DFT results

crystal  system  functional  remark  result
clean TiN(100) surface  surface Ti atom (bonded to 5 N, and to O of the adsorbate; 0.1 Å below the adsorbate-free surface's top heavy atom; one of 2 alike) beside intact adsorbed acetylacetone (enol), coverage 0.86 per nm²  r2SCAN on r2SCAN+rVV10 geometries  -  initial-state Bader charge of Ti (no core hole) 1.92 e; final-state partial charge on Ti from Bader analysis, including the charge of the core hole 1.54 e; max–min spread in initial-state Ti 2p3/2 chemical shifts among like atoms 0.23 eV
bare (110)-oriented surface of rutile-structured TiO2  surface Ti atom (bonded to 5 O, and to O of the adsorbate; 1.2 Å below the adsorbate-free surface's top heavy atom) beside the adsorbed product of the step MoO2Cl2 → MoO2Cl* + Cl*, coverage 0.87 per nm²  r2SCAN on r2SCAN+rVV10 geometries  the product may have lower forms  initial-state Bader charge of Ti (no core hole) 2.33 e; final-state partial charge on Ti from Bader analysis, including the charge of the core hole 2.11 e
clean (001) face of TiSi2 in the C54 structure  surface Ti atom (bonded to H and 8 Si, and to C and Ga of the adsorbate; 0.1 Å above the adsorbate-free surface's top heavy atom) beside intact adsorbed GaMe3, coverage 0.64 per nm²  r2SCAN on r2SCAN+rVV10 geometries  the thin slab distorts; the surface is metastable, as it has a lower form; at best metastable, as a reacted form is lower  initial-state Bader charge of Ti (no core hole) 1.29 e; final-state partial charge on Ti from Bader analysis, including the charge of the core hole 0.89 e